DFT results

According to r²SCAN ΔSCF on r²SCAN+rVV10 geometries, a surface Zn atom (bonded to 3 O, and to Cl of the adsorbate; level with the adsorbate-free surface's top heavy atom) beside reacted BCl3 (split into BCl2 (on O and Zn) and Cl (on Zn)) on bare wurtzite ZnO(10-10) surface (areal coverage of 0.75 per square nanometer) (remark: its lab check passed, but had no case like this; other products may be lower) has a core-level Zn 2p3/2 binding-energy shift (relative to the substrate's own line) of 0.30 eV, an initial-state part of the Zn 2p3/2 shift (relative to the substrate's own line) of 0.16 eV and a final-state (screening) part of the Zn 2p3/2 shift (relative to the substrate's own line) of 0.14 eV.